clean GaAs(111)B-(2×2) surface, reaction Sb(CH3)3(g) → Sb(CH3)2* + CH3* (dissociative adsorption) at two atoms of one trimer (bare As and bare As), 1.66 nm² supercell
functional: r²SCAN+rVV10
d(Sb–As) at the TS (bond formed): 3.65 Å
d(C–As) at the TS (bond formed): 2.39 Å
TS bond length of the Sb–C bond that is cleaved: 2.93 Å
νi(TS), lower bound: 421 1/cm

amorphous In-Zn-O with In:Zn = 2:1, Zn atom (neighbours O at 1.96, 2.00, 2.06 and 2.14 Å; H at 1.67 Å; nearest metal In at 3.00 Å; 1.67 Å from the defect) at interstitial H (charge -1; as H on metal; nearest metals Zn at 1.7 Å, In at 1.9 Å, In at 2.7 Å, In at 3.1 Å and In at 3.2 Å)
functional: HSE06 on r²SCAN geometries
remark: such values missed their lab check; a learned potential made the glass; usually not the lowest form at this charge; the sign means little, as η is near 1
nuclear quadrupole coupling constant C_Q of ⁶⁷Zn: 9.8 MHz
electric field gradient asymmetry parameter: 0.96

the aqueous cleavage of the Si-N bond of Si(NH2)(OH)2-NHSiH3 (a cluster model of silicon nitride) by HO2⁻ (keeping its O-O bond), 3 further explicit waters, etchant at 1 mol/L, associative path
functional: r²SCAN-D4/SMD//B3LYP-D4
remark: this method missed its lab check; a deeper minimum may come first, from which it would be higher; ωB97M-V's Si-N barriers are far below those from measured etch rates
activation free energy at 25 °C (largest rise from the reactants or any earlier minimum): 35.5 kJ/mol
log₁₀(k_TST/s⁻¹) per bond (25 °C, [etchant] = 1 M): 6.6

gas-phase protolysis WH2Cp2 + (CH3)3CNH2 → WH((CH3)3CNH)Cp2 + H2
functional: r²SCAN-D4//ωB97X-D3(BJ)
remark: the same calculation in ωB97M-V missed its lab check on activation energies
activation enthalpy at 298 K relative to the separated reactants on the singlet surface: 258.0 kJ/mol